Computed values

ZnGaAlTe4 (I-4, #82) by r2SCAN and r2SCAN+rVV10 (remark: signs depend on the cell's orientation) => ionic part of the EO coefficient r63 -0.19 pm/V, ionic part of the EO coefficient r41 -0.12 pm/V, ionic part of the EO coefficient r51 0.05 pm/V, ionic part of the EO coefficient r13 -0.01 pm/V
MgRh2SnO6 (R3) by r2SCAN (remark: signs depend on the cell's orientation) => ionic part of the EO coefficient r33 -1.06 pm/V, ionic part of the EO coefficient r22 -0.15 pm/V, ionic part of the EO coefficient r13 -0.86 pm/V, ionic part of the EO coefficient r11 -0.22 pm/V, ionic part of the EO coefficient r51 -0.42 pm/V, ionic part of the EO coefficient r41 -0.06 pm/V